Simulation summary

With SOGGA, we obtain for As substituting for Si (next to 6 Pd and 3 Sc) in ScHfPd4Si2 (space group Amm2) (1 in 8) an energy of substitution of 0.43 eV.
With r2SCAN+rVV10, we obtain for a neutral V_In center (site 2 of 2) in CsKIn2I4 (space group P2/m) (supercell size: 32 atoms) a net magnetic moment of the simulation cell (spin only) of 1 μB and a largest local spin magnetic moment μ_spin of 0.175 μB.
Calculations on a neutral V_Mn center in YMn4Al8 (space group I4/mmm) (26-atom cell, μ_i = μ_i(pure element)) with hybrid DFT (HSE06) (remark: doubtful: it includes the strain energy of another functional's geometry) yield an E_form of 0.43 eV.
Calculations on the (10-10) surface of HfIrIn (space group P-62m) (22.1 Å film) with r2SCAN+SOC yield a WF of 4.27 eV.
Calculations on a neutral V_C center in ScTi2InC (space group P4/mmm) (30-atom cell, μ_i = μ_i(pure element)) with DFT (LDA) (remark: doubtful: it includes the strain energy of another functional's geometry) yield an E_form of 2.92 eV.
Calculations on a 2D form of Ni2AsSe2 (space group P63/mmc) (2L) with SCAN+rVV10 yield a WF of 5.35 eV.
With TM, we obtain for a neutral O interstitial in Ge3Si7C2 (space group P3m1) (36-atom cell, from the pure elements) (remark: doubtful: it includes the strain energy of another functional's geometry) an E_form of -3.50 eV.
Calculations on a 2D form of Hf3ZrS4Te4 (space group Pm) (1-layer) with r2SCAN+D3(BJ) yield a mean density of states in a window of roughly ±0.2 eV centred on E_F of 0.105 states/eV per atom.
With r2SCAN+D3(BJ), we obtain for a 2D form of Ca2SCl2 (space group R-3m) (1-layer) an enthalpy of formation of -2.64 eV/atom.
With DFT (r2SCAN), we obtain for Al3B2N4P (space group Imm2) a theoretical density of 3.253 g/cm³, a ⟨d_NN⟩ of 1.720 angstrom, an a of 2.820 angstrom, a b of 15.82 angstrom, a c-axis length of 4.338 angstrom and a mean B–neighbor distance (3 nearest neighbors) of 1.611 angstrom.
With DFT (PBEsol), we obtain for a (001)-oriented film of CsNaZnS2 (slab thickness of about 8 Å, indexed in the ordered cell, S atoms nearest the surface replaced with O) a conduction band minimum below the vacuum level of 1.66 eV.
Calculations on the (10-10) surface of CdO (space group P63/mmc) (10.0 Å film) with DFT (r2SCAN) yield a conduction band minimum below the vacuum level of 4.69 eV.